Calculated properties

## free-standing GeO$_2$(101) thin film (rutile, P42/mnm, 6 cation layers), 1 adsorbed H$_2$O per face in a 2×1 cell (46 Å²)
r2SCAN+rVV10 results
remark: not checked against measurements
mean cation Bader charge in cation layer 1 (counted from the surface, mean of both faces): 2.49 e
mean cation Bader charge in cation layer 2 (counted from the surface, mean of both faces): 2.59 e
mean cation Bader charge in cation layer 3 (counted from the surface, mean of both faces): 2.59 e

## Si vacancy near the interface of pseudomorphic Si$_{0.75}$Ge$_{0.25}$ on Si(001), 0.7 Å from interface 1 on the Si$_{0.75}$Ge$_{0.25}$ side, at a site with 1 Ge and 3 Si nearest neighbours
HISS results
remark: one site in one model; the same calculation in HSE06 missed its lab check
effective correlation energy U (charge +1): 0.26 eV
effective correlation energy U (charge 0): 0.50 eV
effective correlation energy U (charge -1): 0.39 eV